Simulation summary

With r2SCAN+rVV10, we obtain for tetragonal KGdTe4 (P4/nbm) a shortest Te–Te bond length of 2.80 angstrom, a distance between the nearest gadolinium and tellurium atoms of 3.22 angstrom and a distance between the nearest potassium and tellurium atoms of 3.60 angstrom.
With r2SCAN+SOC, we obtain for electrons in monoclinic InVO2(SeO3)2 (Pm) a largest ratio of power factor to scattering time at room temperature of 13 ×10¹⁰ W/(m K² s), a largest ratio of power factor to scattering time at 600 K of 19 ×10¹⁰ W/(m K² s) and a largest ratio of power factor to scattering time at 900 K of 22 ×10¹⁰ W/(m K² s).
Calculations on HfTiSi2O8 (I-4m2) with r2SCAN meta-GGA yield an upper limit of the phonon spectrum of 1138 1/cm, a highest longitudinal-optic mode frequency at the Brillouin zone centre of 1129 1/cm, an arithmetic mean of the phonon frequencies of 477 1/cm, a θD (from mean phonon frequency) of 915 K, a largest phonon band gap of 178 1/cm and a vibrational zero-point energy of 88.7 meV atom⁻¹.
With r2SCAN+SOC, we obtain for electrons in monoclinic AgCuO2 (C2/m) (remark: The undoped crystal's own electrons and holes change the coefficient by 10 μV/K or more up to 10²⁰ per cm³ at 300 K, up to 10²¹ at 600 K and up to 10²¹ at 900 K, and the second set's often at heavier doping and lower temperature too. Those values hang on the overlap, and on giving electrons and holes the same relaxation time. r2SCAN can close a real gap. HSE06 gives these bands a gap of 0.83 eV) a thermopower S with 1e+18 carriers/cm³ at 600 K of -20 μV/K, a thermopower S with 1e+19 carriers/cm³ at 600 K of -22 μV/K, a thermopower S with 1e+20 carriers/cm³ at 600 K of -35 μV/K and a thermopower S with 1e+21 carriers/cm³ at 600 K of -112 μV/K.
Calculations on SrAuScSe3 (P21/m) with r2SCAN+SOC (remark: The undoped crystal's own electrons and holes change the coefficient by 10 μV/K or more up to 10¹⁹ per cm³ at 300 K, up to 10²⁰ at 600 K and up to 10²⁰ at 900 K, and the second set's often at heavier doping and lower temperature too. Those values, of which some even have their sign reversed, hang on the gap, and on giving electrons and holes the same relaxation time. r2SCAN usually makes a gap too narrow. HSE06 gives these bands a gap of 0.50 eV) yield a Seebeck coefficient along the maximum-conductivity direction at zero doping and T = 300 K of 39 μV/K, a Seebeck coefficient along the maximum-conductivity direction at zero doping and T = 600 K of 58 μV/K, a Seebeck coefficient along the maximum-conductivity direction at zero doping and T = 900 K of 58 μV/K, a S (undoped, second-best conducting axis, 300 K) of -155 μV/K, a S (undoped, second-best conducting axis, 600 K) of -157 μV/K and a S (undoped, second-best conducting axis, 900 K) of -155 μV/K.
Calculations on rhombohedral YSc2AlS6 (R3) with r2SCAN meta-GGA (remark: without LO-TO splitting) yield a highest phonon wavenumber at q = 0 (without LO–TO splitting) of 353 1/cm.
With r2SCAN meta-GGA, we obtain for tetragonal rutile tin dioxide a slope of the VB edge energy vs. temperature at room temperature in a fixed cell of 0.26 meV/K, a zero-point renormalization of the valence band maximum at fixed lattice parameters of 202 meV and an electron–phonon renormalisation of the valence band maximum at room temperature with fixed lattice parameters of 241 meV.
Calculations on orthorhombic GaF3 (gallium fluoride) (Cmcm) with r2SCAN meta-GGA yield an avg. on-site spring constant k of Ga of 367 N/m and an avg. on-site spring constant k of F of 155 N/m.
Calculations on chekhovichite (Bi2Te2O5(TeO3)2) with r2SCAN meta-GGA yield an average LO phonon energy of 43 meV.
With r2SCAN+U, we obtain for Rb2Ni2TeO6 (C2/m) a Rb phonon band center of 110 1/cm, a Ni phonon band center of 215 1/cm, a Te phonon band center of 252 1/cm and an O phonon band center of 438 1/cm.
With r2SCAN meta-GGA, we obtain for Sr2Fe2OSe2F2 (I4/mmm) (at 600 K) a κL along a in a single 100 nm grain of 2.0 W/(m K), a grain-interior phonon thermal conductivity parallel to b at 100 nm grain size of 2.0 W/(m K) and an intragranular κ_lat along the c axis (grain size 100 nm) of 0.87 W/(m K).
Calculations on melilite-type La2Be2GeO7 with r2SCAN meta-GGA (remark: without LO-TO splitting) yield a highest phonon wavenumber at q = 0 (without LO–TO splitting) of 927 1/cm.
With r2SCAN meta-GGA, we obtain for monoclinic BaAg2GeSe2S2 (C2) (remark: signs depend on the cell's orientation) a second-harmonic generation coefficient d23 of 14.7 pm/V, a second-harmonic generation coefficient d16 of -12.6 pm/V, a second-harmonic generation coefficient d22 of -3.22 pm/V and a second-harmonic generation coefficient d14 of -0.14 pm/V.
With r2SCAN meta-GGA, we obtain for trigonal KNaTeO3·3H2O (P31c) a single-crystal elastic constant C11 of 52.3 GPa, a single-crystal elastic constant C12 of 15.4 GPa, a single-crystal elastic constant C13 of 20.3 GPa, a single-crystal elastic constant C33 of 42.1 GPa, a single-crystal elastic constant C44 of 18.7 GPa and a single-crystal elastic constant C15 of 0.0 GPa.
With r2SCAN+rVV10, we obtain for ZrSiTe4 (Cmc21) (at 300 K) a wavenumber below which modes carry 50% of the heat in a polycrystal with 100 nm grains of 47 1/cm and a wavenumber below which modes carry 90% of the heat in a polycrystal with 100 nm grains of 92 1/cm.
Calculations on AgZnGaS3 (Cm) with r2SCAN meta-GGA (remark: signs depend on the cell's orientation) yield a d31 of 0.6 pC/N, a d32 of -1.0 pC/N, a d33 of 0.6 pC/N and a d35 of 4.4 pC/N.
With r2SCAN+U, we obtain for tetragonal CoMnAlO4 (P4_122) (evaluated at temperature T = 300 K) a wavenumber below which modes carry 50% of the heat in a polycrystal with 100 nm grains of 104 1/cm and a wavenumber below which modes carry 90% of the heat in a polycrystal with 100 nm grains of 227 1/cm.
Calculations on β-silver bismuth selenide with r2SCAN+SOC (remark: The undoped crystal's own electrons and holes change the coefficient by 10 μV/K or more up to 10¹⁸ per cm³ at 300 K, up to 10¹⁹ at 600 K and up to 10²⁰ at 900 K, and the second set's often at heavier doping and lower temperature too. Those values hang on the gap, and on giving electrons and holes the same relaxation time. r2SCAN usually makes a gap too narrow. HSE06 gives these bands a gap of 0.38 eV) yield a 300 K intrinsic carrier concentration of 1.8e+17 cm⁻³, a 600 K intrinsic carrier concentration of 6.4e+18 cm⁻³ and a 900 K intrinsic carrier concentration of 3.1e+19 cm⁻³.
Calculations on cubic Cs2PtH6 (Fm-3m) with r2SCAN meta-GGA yield an ε(0) of 5.4.
With r2SCAN meta-GGA, we obtain for orthorhombic CuSnIrS4 (Imma) an average LO phonon energy of 24 meV.
Calculations on orthorhombic BiO(NO3) (bismuthyl nitrate) (Pcca) with HSE06 hybrid DFT yield a high-frequency dielectric constant of 4.28, a refractive index of 2.07, an optical anisotropy Δn of 0.013, an optical reflectivity at photon energies below Eg of 0.121 and an electronic polarizability of 9.14 Å³ per formula unit.
With r2SCAN and r2SCAN+rVV10, we obtain for triclinic TeS (P1) an ε(0) of 15.8.
With r2SCAN meta-GGA, we obtain for Sr3BiRhO6 (R-3c) (at 300 K) a κph ∥ a of 2.8 W/(m K), a κL,b of 2.8 W/(m K) and a c-axis phonon thermal conductivity kph of 4.3 W/(m K).
With r2SCAN+rVV10, we obtain for rhombohedral HgIn4P4S (R3m) (evaluated at temperature T = 300 K) a cubic-to-harmonic force ratio in percent at classical thermal displacements of 19, a four-phonon share of heat-carrying phonon scattering in per cent of 26 and a Wigner coherence term as a percentage of total κL of 1.